Task: estimate the HSE06+D3(BJ) result for VSnS3Te in #156.
Answer: density of states within about 0.4 eV of the Fermi level 0.164 states/eV per atom, spin polarisation near the Fermi level 49.53 % and largest spin moment on one atom 1.701 μB

Task: estimate the LDA result for the barium strontium tin sulfide Ba2Sr2SnS5 in #8.
Answer: energy of formation -1.91 eV/atom

Q: What does HSE give for a neutral Si-on-Pd antisite defect (5-fold site) in scandium iridium palladium silicide Sc2IrPd3Si4 in #115 (40 atoms per supercell, pure elements as reference) (remark: doubtful: it includes the strain energy of another functional's geometry)?
A: The defect formation energy is 2.02 eV.

Q: What does HSE give for a (11-20) slab of titanium nitride Ti2N in #162 (10.2 Å slab) (remark: doubtful: it includes the strain energy of another functional's geometry)?
A: The surface energy is 2.75 J/m2.